First-principles data

| crystal | system | method | remark | activation barrier from the separately adsorbed reactants [eV] |
|---|---|---|---|---|
| the reaction Ru(cymene)* + O* → Ru(cyclo[C(C(CH3)2)CHCHC(CH3)CHCH])* + OH* on Ru(10-11) | cymene: p-cymene | RPBE//rev-vdW-DF2 | the barrier may be too low, as DFT didn't follow the whole path | 1.40 |
| the reaction CH2C(O)O* + O* → CHC(O)O* + OH* on Mo(321) | - | optB88-vdW//rev-vdW-DF2 | the same calculation in rev-vdW-DF2 missed its lab check | 1.30 |